At the r2SCAN+SOC level, the (110) surface of LaYPt2 (space group Amm2) (10.2 Å film) shows a specific surface energy of 1.03 J m⁻².
According to r2SCAN+rVV10+SOC, a (110)-oriented surface of tetragonal Hf2RhZn (space group P4/mmm) (7.0 Å film) (remark: doubtful: it includes the strain energy of another functional's geometry) has a specific surface energy of 2.03 J m⁻².
At the SevenNet-0 (machine-learned potential) level, a (10-11)-oriented surface of hexagonal NiSn (space group P6/mmm) (5.2 Å film) shows a specific surface energy of 0.89 J m⁻².
At the PBEsol level, a (010)-oriented surface of orthorhombic MgCdS2 (space group Pmmn) (7.9 Å film) shows a specific surface energy of 0.45 J m⁻².
At the LDA level, a (100)-oriented surface of orthorhombic Ca2CuO3 (space group Immm) (9.7 Å film) (remark: doubtful: it includes the strain energy of another functional's geometry) shows a specific surface energy of 1.65 J m⁻².
According to r2SCAN, a (100)-oriented surface of orthorhombic SrAu2SnS4 (space group I222) (12.9 Å film) has a specific surface energy of 0.40 J m⁻².
At the PBEsol level, the (100) surface of MgHfZn (space group P4/nmm) (9.6 Å film) shows a specific surface energy of 1.41 J m⁻².
At the r2SCAN+SOC level, a (100)-oriented surface of tetragonal LaPt2ZnSi (space group P4/nmm) (4.2 Å film) (remark: doubtful: it includes the strain energy of another functional's geometry) shows a specific surface energy of 1.16 J m⁻².
According to SOGGA, the (100) surface of CrN (space group I4/m) (11.2 Å film) (remark: doubtful: it includes the strain energy of another functional's geometry) has a specific surface energy of 1.56 J m⁻².
In the lab, Fe2O3 (haematite, R-3c) shows a mean surface energy of 1.357 J/m² (surface free energy in vacuo). According to rigid-ion Morse (force field), a (10-11)-oriented surface of rhombohedral Fe2O3 (space group R-3c) (7.8 Å film) has a specific surface energy of 4.16 J m⁻².
According to GAM, a (010)-oriented surface of orthorhombic V3W3Cr2 (space group Immm) (10.7 Å film) (remark: doubtful: it includes the strain energy of another functional's geometry) has a specific surface energy of 3.65 J m⁻².
At the r2SCAN level, a (110)-oriented surface of monoclinic In2F3 (space group C2/m) (8.2 Å film) shows a specific surface energy of 0.24 J m⁻².
According to PET-OMat-S (machine-learned potential), a (11-20)-oriented surface of trigonal TlNiGaF6 (space group P312) (10.4 Å film) has a specific surface energy of 0.45 J m⁻².
At the r2SCAN level, a (110)-oriented surface of cubic MnRhPtAl (space group F-43m) (6.4 Å film) shows a specific surface energy of 1.80 J m⁻².
At the OFR2 level, a (10-10)-oriented surface of hexagonal Nb2V3Fe (space group P6_3/mmc) (12.9 Å film) (remark: doubtful: it includes the strain energy of another functional's geometry) shows a specific surface energy of 2.89 J m⁻².
According to PBEsol, a (100)-oriented surface of monoclinic Sc2Se3 (space group P2_1/m) (13.0 Å film) has a specific surface energy of 0.70 J m⁻².
Experimentally, Sn (I41/amd) has a mean surface energy of 0.68 J/m² (at the melting point). According to r2SCAN, a (101)-oriented surface of body-centered tetragonal Sn (space group I4/mmm) (12.8 Å film) (remark: doubtful) has a specific surface energy of 0.34 J m⁻².
At the r2SCAN level, a (010)-oriented surface of orthorhombic Na2AgCl3 (space group Immm) (11.1 Å film) shows a specific surface energy of 0.20 J m⁻².
At the PET-OMAD-S (machine-learned potential) level, the (110) surface of Sr2OsH6 (space group Fm-3m) (8.0 Å film) shows a specific surface energy of 0.67 J m⁻².
At the HSE06 level, a (10-11)-oriented surface of rhombohedral ZrBr2 (space group R-3) (14.5 Å film) (remark: doubtful: it includes the strain energy of another functional's geometry) shows a specific surface energy of -0.17 J m⁻².
At the r2SCAN level, the (100) surface of MgTiNi (space group P4/nmm) (6.0 Å film) shows a specific surface energy of 1.73 J m⁻².
At the PBEsol level, the (110) surface of LiTaCoGa (space group F-43m) (10.3 Å film) shows a specific surface energy of 2.28 J m⁻².
According to SevenNet-0 (machine-learned potential), a (110)-oriented surface of tetragonal Mg5Pd (space group P4/mmm) (9.1 Å film) has a specific surface energy of 0.69 J m⁻².
At the HSE06 level, a (101)-oriented surface of tetragonal TaIr2 (space group I4_1/amd) (7.7 Å film) (remark: doubtful: it includes the strain energy of another functional's geometry) shows a specific surface energy of 3.54 J m⁻².